According to r²SCAN+rVV10, a C atom (bonded to 3 H and Si; one of 3 alike) of intact adsorbed SiMe3F on bare Si(100), with buckled dimers (p(2×2)) (coverage 0.85 per nm²) (remark: at best metastable, as a reacted form is lower) has a r(C-H) of 1.09 Å, a r(C-Si) of 1.84 Å and a height above the topmost non-hydrogen atom of the adsorbate-free surface of 3.3 Å. At the r²SCAN+rVV10 level, a C atom (in a molecule with no bond to the surface; bonded to H and 2 C; one of 4 alike) of intact adsorbed benzotriazole on OH-terminated α-cristobalite SiO2(101) bearing 4.9 single Si–OH groups per square nanometer (adsorbate coverage of 0.61 per nm²) shows a r(C-H) of 1.08 Å, a shortest C-C bond distance of 1.38 Å, a largest bond length d(C–C) of 1.41 Å and a height above the topmost non-hydrogen atom of the adsorbate-free surface of 2.7 Å.